DFT results

At the DFT-r2SCAN level, BeO (P6₃mc) (wurtzite-type, stretched along [0001] with transverse and shear stresses relaxed to zero) shows a lateral strain normal to both the tensile axis and [2-1-10] at 1% elongation of -0.1 %, a lateral strain normal to both the tensile axis and [2-1-10] at 2.5% elongation of -0.3 %, a lateral strain normal to both the tensile axis and [2-1-10] at 5% elongation of -0.6 %, a lateral strain normal to both the tensile axis and [2-1-10] at 7.5% elongation of -0.8 %, a lateral strain normal to both the tensile axis and [2-1-10] at 8.8% elongation of -0.8 % and a lateral strain normal to both the tensile axis and [2-1-10] at 10% elongation of -0.9 %.

At the DFT-r2SCAN level, an ordered alloy with Pb substituting for 1 of 16 W atoms in W (Im-3m) (neutral W₁₅Pb supercell, space group Pm-3m, uniaxial tension along [100], transverse stresses relaxed) shows a lateral strain ε_lat parallel to [010] at 15% axial extension of -4.9 %, a lateral strain ε_lat parallel to [010] at 17.5% axial extension of -5.8 %, a lateral strain ε_lat parallel to [010] at 18.8% axial extension of -6.2 % and a lateral strain ε_lat parallel to [010] at 20% axial extension of -6.8 %.

At the DFT-r2SCAN level, RuSi (Pm-3m) (under [110] uniaxial compressive stress) (remark: run without spin, though a magnetic state lies lower at the highest stress; past the first instability in r2SCAN) shows a lateral strain ε_lat parallel to [001] at 10% axial shortening of 3.2 %, a lateral strain ε_lat parallel to [001] at 12% axial shortening of 5.2 %, a lateral strain ε_lat parallel to [001] at 12.9% axial shortening of 6.4 %, a lateral strain ε_lat parallel to [001] at 14% axial shortening of 8.1 % and a lateral strain ε_lat parallel to [001] at 16% axial shortening of 11.4 %.

According to DFT-r2SCAN, In2O3 (Ia-3) (bixbyite-type structure, in tension along [111], other stresses relaxed) has a lateral strain ε_lat parallel to [2-1-1] at 1% axial extension of -0.3 %, a lateral strain ε_lat parallel to [2-1-1] at 2.5% axial extension of -0.8 %, a lateral strain ε_lat parallel to [2-1-1] at 5% axial extension of -1.5 %, a lateral strain ε_lat parallel to [2-1-1] at 7.5% axial extension of -2.2 %, a lateral strain ε_lat parallel to [2-1-1] at 10% axial extension of -2.7 % and a lateral strain ε_lat parallel to [2-1-1] at 12.5% axial extension of -3.2 %.

At the DFT-r2SCAN level, Al₃Sc (Pm-3m) (L1_2 structure, uniaxial tension along [221], all other stress components relaxed) shows a lateral strain normal to both the tensile axis and [1-10] at 15% elongation of -3.3 %, a lateral strain normal to both the tensile axis and [1-10] at 17.5% elongation of -3.9 %, a lateral strain normal to both the tensile axis and [1-10] at 20% elongation of -5.0 % and a lateral strain normal to both the tensile axis and [1-10] at 22.5% elongation of -12.9 %.

According to DFT-r2SCAN, NbN (Fm-3m) ([211] tensile deformation with full transverse and shear relaxation) (remark: in r2SCAN the structure is unstable, or nearly so, even before it's strained) has a lateral strain ε_lat parallel to [01-1] at 27.5% axial extension of -4.6 %.

At the DFT-r2SCAN level, FeAl (Pm-3m) ([111] tensile deformation with full transverse and shear relaxation) (remark: a lower, probably false magnetic state was set aside; run without spin, though a magnetic state lies lower at the highest stress; past the first instability in r2SCAN) shows a lateral strain ε_lat parallel to [1-10] at 17.5% axial extension of -3.3 %, a lateral strain ε_lat parallel to [1-10] at 20% axial extension of -3.8 %, a lateral strain ε_lat parallel to [1-10] at 22.5% axial extension of -4.3 %, a lateral strain ε_lat parallel to [1-10] at 25% axial extension of -4.7 %, a lateral strain ε_lat parallel to [1-10] at 27.5% axial extension of -5.1 % and a lateral strain ε_lat parallel to [1-10] at 30% axial extension of -5.6 %.

According to DFT-r2SCAN, ZnTe (F-43m) ([100] tensile deformation with full transverse and shear relaxation) (remark: past the first instability in r2SCAN) has a lateral strain normal to both the tensile axis and [010] at 30% elongation of -6.2 %, a lateral strain normal to both the tensile axis and [010] at 32.5% elongation of -6.4 %, a lateral strain normal to both the tensile axis and [010] at 35% elongation of -6.6 %, a lateral strain normal to both the tensile axis and [010] at 37.5% elongation of -6.8 %, a lateral strain normal to both the tensile axis and [010] at 40% elongation of -7.0 % and a lateral strain normal to both the tensile axis and [010] at 42.5% elongation of -7.6 %.